compound & symmetry & case & method & remark & result \\
\hline
gas-phase reaction GeF4(py) → GeF4 + pyridine & - & py: pyridine & PBE0-D3(BJ) & not checked against measurements & BDE_298 74.9 kJ mol⁻¹; reaction entropy ΔS$_r$ (298 K, 1 bar) 145 J/(mol K) \\
ZB Al$_{0.67}$Sc$_{0.33}$N containing 4.17% boron (cation basis) & - & σ = 0, single SQS configuration, Al$_{30}$Sc$_{16}$B$_2$N$_{48}$ & r2SCAN+rVV10 & not checked against measurements & E − E$_{wz}$ 110.4 meV per formula unit \\
amorphous In-Ga-Zn oxide (In:Ga:Zn = 1:1:2) & - & In atom (with a share of the trapped electrons; neighbours O at 2.14, 2.20, 2.31 and 2.34 Å; nearest metal Zn at 2.75 Å; 1.69 Å from the defect) at an O vacancy holding one H (charge -1; as H on metal; the missing O was bonded to 2 In and 2 Zn; nearest metals In at 1.7 Å, Zn at 1.9 Å, Zn at 2.0 Å, Zn at 2.6 Å and Zn at 3.3 Å) & LAK ΔSCF on r2SCAN geometries & not checked against measurements; a learned potential made the glass; it may ionize in a larger cell; metals trap two of the electrons, and in HSE06 such forms are almost never as stable as charge +1; includes a lasting rearrangement of the glass; without the cell's charged background, about 0.2 eV higher per unit of positive charge & In 3d core-level binding energy shift relative to the In average in the defect-free film -0.20 eV \\
thermal ALD of NiSi on Ni/Si-terminated NiSi(111) from NiCp2, then SiCl4, then H2 & - & doses: 10 Pa for 2 s then 100 Pa for 10 s then 100 Pa for 10 s, with 5 s purges & a mean-field microkinetic model on RPBE//rev-vdW-DF2 (worse than guessing on published processes) & this model missed its lab check; the model has no sink for the precursor's carbon, so any that stays limits growth; no growth of NiSi; that may be false, as this functional puts deposition too far uphill & net GPC (Ni, 100 °C) 0.00 atoms/nm²; net GPC (Si, 100 °C) 0.00 atoms/nm²; net GPC (Ni, 200 °C) 0.00 atoms/nm²; net GPC (Si, 200 °C) 0.00 atoms/nm²; net GPC (Ni, 300 °C) 0.00 atoms/nm²; net GPC (Si, 300 °C) 0.00 atoms/nm² \\
m-Hf$_{0.5}$Zr$_{0.5}$O$_2$ (011) slab in vacuum (P21/c, 8 cation layers) & - & alternately stacked Hf and Zr planes, NH replacing O at a coverage of 1 per 38 Å² cell on each face & r2SCAN on r2SCAN+rVV10 geometries & not checked against measurements & surface energy (mean of both faces, relative to the crystal and free NH3 and H2O at 0 K) 2.11 J m-2; energy measured from bulk monoclinic (P21/c) and reservoirs of free NH$_3$ and H$_2$O at 0 K 619.2 meV per cation; reaction energy ΔE per replacement of O with NH on the pristine film, consuming NH$_3$ and releasing H$_2$O (negative if favourable) 1.044 eV \\
a-InGaZnO$_4$ (low density, 5.53 g/cc) & - & In atom (bonded to 6 O; 2.57 Å from the defect) at interstitial H (charge +1; as a hydroxyl; nearest metals In at 2.6 Å, In at 2.6 Å, Zn at 2.8 Å, Ga at 3.0 Å and Ga at 3.0 Å) & LAK on r2SCAN geometries & such values missed their lab check, which had only other elements; a learned potential made the glass & ¹¹⁵In NMR quadrupolar coupling parameter C_Q -107 MHz \\
substrate-free HfO$_2$ film with a thickness of 8 cation layers, cut parallel to the (110) plane of the polar Pca21 crystal & - & biaxially strained by -3%, bare surfaces, polar axis [001] & PBEsol on r2SCAN+rVV10 geometries & not checked against measurements & energy of the bulk counterpart under the same strain above the strain-free bulk P21/c phase 148.1 meV per cation \\
aqueous Ge–Ge bond scission in the Ge model cluster GeH(GeH$_3$)$_2$–GeH$_3$ by HF & - & explicit solvation by 3 extra waters, 1 molar etchant, direct channel, not via an adduct & LC-ωPBE-D3(BJ)/SMD//B3LYP-D4 & this method missed its lab check; the change with temperature is unreliable; ωB97M-V's barriers for Ge and SiGe are far above those from measured etch rates & log10(k$_{Eyring}$/s⁻¹) per bond at 80 °C with 1 mol/L etchant -14.7 \\
reaction CO* → C* + O* on Mo/Si-terminated tetragonal MoSi2(110) & - & - & rev-vdW-DF2 & not checked against measurements & reaction energy relative to isolated adsorbed species, without coadsorbate interactions -0.33 eV \\
C-decorated Σ9 (221)[1-10] symmetric tilt grain boundary in bcc Mo & - & interstitial solute, areal density 1.12 nm⁻² & r2SCAN + Landauer transport & this method missed its lab check on pure metals' clean boundaries; may not be converged & ΔRA relative to the clean boundary -0.016 fΩ m²; RA product 0.878 fΩ m²; average electron reflection coefficient 51.2 %; Landauer G/A 0.5836 ×10¹⁵ S/m² \\
an isolated pair of neutral Cs and Au atoms & - & lowest electronic state found, positive if the Au end is positive & scalar-relativistic r2SCAN & - & dipole moment at a separation of 1.5 Å -5.63 D; dipole moment at a separation of 1.6 Å -5.75 D; dipole moment at a separation of 1.8 Å -5.94 D; dipole moment at a separation of 2 Å -6.14 D; dipole moment at a separation of 2.2 Å -6.47 D; dipole moment at a separation of 2.4 Å -6.98 D \\
Cl at the Σ9 (111)/(-1-15)[1-10] asymmetric tilt grain boundary in fcc Cu & - & one solute atom per 1.00 nm² & DFT-PBEsol & only its sign in r2SCAN was checked against measurements & effect of solute on work of separation, per solute atom, Rice-Wang (positive = cohesion-enhancing, negative = embrittling), ground-state solute site on either fracture surface -3.24 eV \\
rocksalt magnesium monoxide & - & missing Mg atom (VMg), charge 0, spin 1, about D4h symmetry, nucleus: O with 6 Mg at 2.08 to 2.15 Å, 2.94 Å from the atom with the most spin, mean of 8 alike & DFT-HSE06 & HSE06, which gave the structure, may spread the hole too far & ¹⁷O A-tensor eigenvalue of smallest magnitude 1.40 MHz; oxygen-17 hyperfine interaction tensor eigenvalue with the middle absolute value 1.41 MHz; principal component of A(¹⁷O) with the largest absolute value -6.07 MHz; core spin-polarisation contribution to A$_{iso}$(¹⁷O) 1.99 MHz \\
(10-10) 180° domain wall in wurtzite Zn$_{0.917}$Mg$_{0.083}$O & - & zigzag inversion domain boundary (IDB*), single random configuration of 216 sites & PBEsol on r2SCAN+rVV10 geometries & not checked against measurements & γ$_{DW}$ 162 mJ/m²; mean energy barrier for one-step propagation of a planar domain wall 230 mJ/m² \\
amorphous 4:1:1 indium-gallium-zinc oxide & - & Zn atom (bonded to 4 O at 1.93 to 2.14 Å), melt-quench model no. 1, without defects & LAK on r2SCAN geometries & such values missed their lab check; a learned potential made the glass & ⁶⁷Zn quadrupole coupling constant (C_Q) 25.3 MHz \\
aqueous conversion of [Cu(C2HO4)(H2O)5]⁺ (octahedral, doublet, ligand bound by 1 carboxyl O, protonated at carboxyl O) to [Cu(C2HO4)(H2O)3]⁺ (square pyramidal, doublet, ligand bound by 2 carboxyl O, protonated at carboxyl O) & - & balanced by liquid water; ligand, in any protonation state: oxalate & r2SCAN-D4/SMD//B3LYP-D4 with no outer waters & not checked against measurements & standard-state Gibbs free energy change (25 °C) 1.3 kJ mol⁻¹ \\
gaseous Si(NH2) & - & name: amidosilicon & ωB97M-V//ωB97X-D3(BJ) & a ground state's spin is unsure; the ion is at best metastable & Si-centred 3p character of the orbital holding the additional electron in the structurally relaxed anion 86 %; N-centred 2p character of the orbital holding the additional electron in the structurally relaxed anion 9 %; fraction of the excess-electron orbital not spanned by the occupied free-atom shells at the anion equilibrium geometry 5 %; root-mean-square radius of the excess electron's orbital at the optimized anion geometry 2.3 Å \\
gas-phase dissociative electron attachment e⁻ + Si(NEt2)(OMe)3 → Si(OMe)3 + NEt2⁻ & - & - & ωB97M-V//ωB97X-D3(BJ) & not checked against measurements & 0 K thermochemical limit for the reaction 3.77 eV \\
2×1 reconstruction of the clean Ge(001) surface & - & reaction GeH4(g) → GeH3* + H* (dissociative adsorption; GeH3 goes to the Sn atom and H to the Ge atom) at the two atoms of one dimer (bare Ge and bare Sn), surface cell area 2.56 nm² & RPBE//r2SCAN+rVV10 & r2SCAN+rVV10 missed its lab check on barriers; the saddle covers only part of the step & energy barrier measured from the adsorbed state 0.38 eV; TS energy vs. separated reactants 0.60 eV \\
gas-phase electron-impact dissociative ionization GaH$_3$(OH$_2$) + e⁻ → H⁺ + GaH$_2$(OH$_2$) + 2e⁻ & - & - & ωB97M-V//ωB97X-D3(BJ) & not checked against measurements & 0 K thermochemical limit for the reaction 16.94 eV \\
O$_2$ interstitial in amorphous Ga-Zn oxide with a cation ratio of Ga:Zn = 1:2 & - & site beside a cavity, triplet O$_2$ when q = 0, no metal–O bond at either end, n-type limit with E$_F$ at the CBM, vs. O$_2$ gas & HSE06 (relaxed in HSE06) & a learned potential made the glass; not checked against measurements, and a related check on crystals missed; without dispersion; one site in one model & defect formation energy, q = 0 0.19 eV; defect formation energy, q = -1 -0.44 eV \\
orthorhombic In$_3$Au$_3$Sr & #59 & r2SCAN-optimized geometry with lattice parameters a < b < c & LAK + Boltzmann transport with a constant mean free path & the same calculation in r2SCAN missed its lab check & apparent carrier conc. n$_{Hall}$ at 295 K (from magnitude of avg. R$_H$) 3.23 ×10²² cm⁻³; Hall-effect mobility at 295 K per nm of carrier mean free path 1.05 cm² V⁻¹ s⁻¹ \\
cubic In$_2$RhLi & #225 & - & DFT-HSE06 & not checked against measurements & resistivity–mean free path product, constant-λ approximation 9.44 ×10⁻¹⁶ Ω m² \\
amorphous In-Zn oxide (In:Zn = 1:1) & - & O atom (bonded to 3 In and 1 Zn; 2.95 Å from the defect) at interstitial H (charge -1; as H on metal; nearest metals In at 1.8 Å, Zn at 2.3 Å, Zn at 2.7 Å, Zn at 2.9 Å and Zn at 3.0 Å) & DFT-r2SCAN & such values missed their lab check; a learned potential made the glass; usually not the lowest form at this charge; includes a lasting rearrangement of the glass & oxygen-17 quadrupolar coupling C_Q 3.30 MHz; EFG tensor asymmetry 0.35 \\